Ge₂Si (Imm2) / GGA-PBEsol / energy of formation 0.0 eV per atom
BaAlS₂F (P4/mmm) / PET-MAD-S 1.6 (machine-learned potential) / energy of formation -2.4 eV per atom